With r2SCAN+rVV10 with HSE06 band edges, we obtain for a Eu-for-Bi substitution (EuBi) in Ac1 Bi3 S6 (space group P21/m) (site 2e at 0.81 0.25 0.52) a transition level above valence band (0/-1) of 1.08 eV and a transition level below conduction band (0/-1) of 0.96 eV.

With r2SCAN with HSE06 band edges, we obtain for S on Se's site in marcasite-type FeSe2 (space group Pnnm) a transition level above valence band (+1/0) of 0.33 eV and a transition level below conduction band (+1/0) of 1.26 eV.

Calculations on Hf vacancy in Sr3CaHf4O12 (space group Pm) (site 2c at 0.49 0.25 0.97) with HSE06 (remark: further charges may be stable) yield a transition level above valence band (+4/0) of 1.45 eV, a transition level below conduction band (+4/0) of 4.45 eV, a transition level above valence band (0/-4) of 1.84 eV and a transition level below conduction band (0/-4) of 4.07 eV.

With HSE06, we obtain for antisite Cu on the Sc sublattice (CuSc) in Cu1 S2 Sc1 (space group P3m1) (remark: further charges may be stable) a transition level above valence band (-1/-2) of 0.37 eV and a transition level below conduction band (-1/-2) of 1.52 eV.

Calculations on a Sc interstitial (Sc_i) in Sb1 Sc1 Te3 (space group Pnma) with r2SCAN+rVV10 with HSE06 band edges yield a transition level above valence band (+3/+2) of 0.60 eV, a transition level below conduction band (+3/+2) of 0.56 eV, a transition level above valence band (+2/0) of 0.78 eV and a transition level below conduction band (+2/0) of 0.37 eV.

Calculations on a missing Nb atom (VNb) in Nb2 Se9 (space group P-1) (site 2i at 0.41 0.4 0.36) with r2SCAN+rVV10 with HSE06 band edges (remark: further charges may be stable) yield a transition level above valence band (0/-1) of 0.70 eV and a transition level below conduction band (0/-1) of 0.78 eV.

With HSE06, we obtain for a missing As atom (VAs) in As2 Ge1 Te4 (space group R-3m) a transition level above valence band (0/-1) of 0.00 eV, a transition level below conduction band (0/-1) of 0.45 eV, a transition level above valence band (-1/-2) of 0.00 eV, a transition level below conduction band (-1/-2) of 0.45 eV, a transition level above valence band (-2/-3) of 0.00 eV and a transition level below conduction band (-2/-3) of 0.45 eV.

With r2SCAN with HSE06 band edges, we obtain for Ag vacancy in Ag3AsS4 (space group Pmn21) (site 4b at 0.23 0.31 0.46) a transition level above valence band (0/-1) of 0.12 eV and a transition level below conduction band (0/-1) of 1.44 eV.

Calculations on a S-for-N substitution (SN) in wurtzite-derived Mg2PN3 (site 8b at 0.14 0.2 0.55) with r2SCAN with HSE06 band edges yield a transition level above valence band (+1/-1) of 3.38 eV and a transition level below conduction band (+1/-1) of 1.68 eV.

Calculations on Sb on Mg's site in Ba3MgSb2O9 (space group P63/mmc) with HSE06 yield a transition level above valence band (+3/+1) of 2.62 eV and a transition level below conduction band (+3/+1) of 2.19 eV.

With HSE06, we obtain for Se vacancy in Ag2CdSnSe2S2 (space group Fmm2) (remark: further charges may be stable) a transition level above valence band (+1/0) of 0.06 eV and a transition level below conduction band (+1/0) of 0.84 eV.

Calculations on Li on Pb's site in β-PbO (space group Pbcm) with HSE06 (remark: further charges may be stable) yield a transition level above valence band (+1/0) of 0.19 eV, a transition level below conduction band (+1/0) of 2.76 eV, a transition level above valence band (0/-1) of 0.36 eV and a transition level below conduction band (0/-1) of 2.60 eV.

With DD-RSH-CAM, we obtain for a H interstitial (H_i) in Al1 Cl4 Cu1 (space group P-42c) a transition level above valence band (+1/0) of 2.98 eV, a transition level below conduction band (+1/0) of 4.39 eV, a transition level above valence band (0/-1) of 4.62 eV and a transition level below conduction band (0/-1) of 2.75 eV.

Calculations on a missing O atom (VO) in monoclinic AlNbO4 (space group C2/m) (site 4i at 0.37 0 0.81) with DD-RSH-CAM yield a transition level above valence band (+2/+1) of 4.03 eV, a transition level below conduction band (+2/+1) of 2.20 eV, a transition level above valence band (+1/0) of 6.10 eV and a transition level below conduction band (+1/0) of 0.13 eV.

With r2SCAN with HSE06 band edges, we obtain for a missing N atom (VN) in C1 F1 La1 N2 (space group Cmcm) a transition level above valence band (+1/0) of 3.31 eV, a transition level below conduction band (+1/0) of 0.64 eV, a transition level above valence band (0/-1) of 3.51 eV, a transition level below conduction band (0/-1) of 0.45 eV, a transition level above valence band (-1/-2) of 3.56 eV and a transition level below conduction band (-1/-2) of 0.40 eV.

With r2SCAN with HSE06 band edges, we obtain for F on O's site in Bi6ZnO7(PO4)2 (space group C2) (site 4c at 0.07 0.91 0.71) a transition level above valence band (+1/-1) of 3.66 eV and a transition level below conduction band (+1/-1) of 0.40 eV.

Calculations on a missing O atom (VO) in Be2 O10 P3 Rb1 (space group C2/c) (site 8f at 0.2 0.12 0.6) with DD-RSH-CAM (remark: further charges may be stable) yield a transition level above valence band (+2/0) of 4.65 eV and a transition level below conduction band (+2/0) of 6.16 eV.

With HSE06, we obtain for an Y interstitial (Y_i) in β-Y(BH4)3 a transition level above valence band (+3/+2) of 2.60 eV, a transition level below conduction band (+3/+2) of 3.29 eV, a transition level above valence band (+2/+1) of 4.13 eV, a transition level below conduction band (+2/+1) of 1.76 eV, a transition level above valence band (+1/0) of 4.82 eV and a transition level below conduction band (+1/0) of 1.07 eV.

Calculations on antisite Al on the Cu sublattice (AlCu) in Al1 Br4 Cu1 (space group P-42c) with HSE06 (remark: further charges may be stable) yield a transition level above valence band (+2/0) of 1.55 eV and a transition level below conduction band (+2/0) of 2.44 eV.

With DD-RSH-CAM, we obtain for a F-for-S substitution (FS) in r-BS a transition level above valence band (+1/0) of 1.34 eV, a transition level below conduction band (+1/0) of 1.99 eV, a transition level above valence band (0/-1) of 2.30 eV and a transition level below conduction band (0/-1) of 1.03 eV.

Calculations on C vacancy in SiC (space group P3m1) (site 1c at 2/3 1/3 0.95) with HSE06 yield a transition level above valence band (+2/+1) of 1.59 eV, a transition level below conduction band (+2/+1) of 1.04 eV, a transition level above valence band (+1/0) of 1.70 eV and a transition level below conduction band (+1/0) of 0.93 eV.

With HSE06, we obtain for a C-for-N substitution (CN) in N12 O1 P6 Zn4 (space group I-43m) a transition level above valence band (+1/0) of 0.32 eV, a transition level below conduction band (+1/0) of 4.31 eV, a transition level above valence band (0/-1) of 2.36 eV and a transition level below conduction band (0/-1) of 2.28 eV.

Calculations on a N-for-O substitution (NO) in geikielite (MgTiO3) with HSE06 yield a transition level above valence band (0/-1) of 2.25 eV and a transition level below conduction band (0/-1) of 3.06 eV.

Calculations on interstitial S in Cs3AsS4 (space group Pnma) with HSE06 (remark: further charges may be stable) yield a transition level above valence band (+2/0) of 0.54 eV, a transition level below conduction band (+2/0) of 2.93 eV, a transition level above valence band (0/-2) of 3.23 eV and a transition level below conduction band (0/-2) of 0.25 eV.

With HSE06, we obtain for a H interstitial (H_i) in P3 Sr1 (space group C2/m) (remark: further charges may be stable) a transition level above valence band (+1/-1) of 0.91 eV and a transition level below conduction band (+1/-1) of 0.05 eV.

With PBE0, we obtain for a complex of a Mg-for-Zn substitution and a S-for-O substitution (MgZn–SO) in wurtzite ZnO a transition level above valence band (+2/0) of 0.43 eV.

Calculations on antisite Mg on the Ga sublattice (MgGa) in F5 Ga1 Mg1 (space group C2221) with HSE06 (remark: further charges may be stable) yield a transition level above valence band (0/-1) of 1.46 eV and a transition level below conduction band (0/-1) of 6.88 eV.

With DD-RSH-CAM, we obtain for a H interstitial (H_i) in Au1 In1 S1 (space group P21/c) a transition level above valence band (+1/0) of 1.29 eV, a transition level below conduction band (+1/0) of 0.02 eV, a transition level above valence band (0/-1) of 1.30 eV and a transition level below conduction band (0/-1) of 0.00 eV.

With r2SCAN with HSE06 band edges, we obtain for a Ga-for-Ge substitution (GaGe) in phenacite-type Ge3N4 (remark: further charges may be stable) a transition level above valence band (0/-1) of 1.01 eV and a transition level below conduction band (0/-1) of 2.69 eV.

With HSE06, we obtain for a N-for-O substitution (NO) in In1 La1 O4 Sr1 (space group Pca21) (site 4a at 0.03 0.95 0.69) (remark: further charges may be stable) a transition level above valence band (+3/0) of 1.12 eV, a transition level below conduction band (+3/0) of 3.18 eV, a transition level above valence band (0/-1) of 1.77 eV and a transition level below conduction band (0/-1) of 2.54 eV.

Calculations on F on S's site in alpha-YSF (space group P4/nmm) with r2SCAN with HSE06 band edges yield a transition level above valence band (+1/0) of 2.26 eV and a transition level below conduction band (+1/0) of 0.02 eV.

Calculations on an In-for-Cd substitution (InCd) in Cd1 Mg1 Se2 (space group P3m1) with HSE06 (remark: further charges may be stable) yield a transition level above valence band (+1/0) of 2.33 eV and a transition level below conduction band (+1/0) of 0.04 eV.